ordered Sn0.25Si0.75C [P-43m], point defect Al_Sn, 1 out of 4 by DFT (r2SCAN) (remark: doubtful: it includes the strain energy of another functional's geometry) → ΔE_sub -1.19 eV
MnS [Fm-3m], point defect Cd_Mn, 1 out of 16 by DFT-PBEsol (remark: not the ground state) → ΔE_sub 0.54 eV
FeSi-type RuSi [P213], point defect P_Si, 1 out of 16 by WC (remark: doubtful: it includes the strain energy of another functional's geometry) → ΔE_sub 0.51 eV
MoS2, Sb substituting for Mo in a sheet, 1 in 12 by DFT-PBE → ΔE_sub 5.30 eV
MgAuGa [P31m], point defect Ag_Au (next to 6 Ga and 3 Mg), 1 out of 9 by MS2 (remark: doubtful: it includes the strain energy of another functional's geometry) → ΔE_sub 0.76 eV
Pt2S2SeTe [P3m1], point defect Cl_Se, 1 out of 4 by PET-OMAD-S (machine-learned potential) (remark: doubtful: it includes the strain energy of another functional's geometry) → ΔE_sub 0.60 eV
Ti2C [I41/amd], point defect N_C, 1 out of 8 by MACE-MPA-0 (machine-learned potential) → ΔE_sub -1.84 eV
L12 Pt3Pb [Pm-3m], Al substituting for Pb, 1 in 8 by rev-vdW-DF2 → ΔE_sub -2.96 eV
ZrHfS3Se [P3m1], As substituting for Se, 1 in 4 by PBE+D3(BJ) → ΔE_sub 2.06 eV
In2B2AsP3 [Pm], point defect Ge_In (next to 1 As and 3 P), 1 out of 8 by PET-MAD-S 1.6 (machine-learned potential) → ΔE_sub -0.31 eV
Al4N3P [Pm], point defect Si_N (site 1 of 3), +1.5% biaxial strain in the (001) plane (indexed on the ordered cell), 1 in 12 by PBE+D3(BJ) (remark: doubtful: it includes the strain energy of another functional's geometry) → ΔE_sub 5.22 eV
ordered W0.5Mo0.5Al5 [P312], point defect Pb_Al (site 3 of 5), 1 out of 30 by DFT (LDA) → ΔE_sub 2.09 eV